Simulation summary

| formula | space group | case | method | remark | result |
|---|---|---|---|---|---|
| Zr4Co3NiSi4 | No. 6 | - | TPSS | - | density of electronic states g(E) within roughly 0.4 eV on either side of the Fermi level 0.692 states/eV per atom |
| Ti3Se5 | No. 15 | uniaxial strain ∥ [010]: +2.4% | GGA-PBEsol | - | density of electronic states g(E) within roughly 0.4 eV on either side of the Fermi level 0.649 states/eV per atom; E_strained − E_unstrained 3.272 meV per atom; longitudinal stress in uniaxial tension (+) or compression (−) 2.436 GPa |
| Sn4Ta4TeSe3 | I4mm | +2% biaxial strain in the (001) plane | r²SCAN+SOC | - | density of electronic states g(E) within roughly 0.4 eV on either side of the Fermi level 0.389 states/eV per atom |
| Cr7S8 | No. 12 | - | v2-sregTM | not the ground state | density of electronic states g(E) within roughly 0.4 eV on either side of the Fermi level 0.601 states/eV per atom; DOS spin polarization near EF -6.26 %; maximum local spin moment 2.678 Bohr magnetons |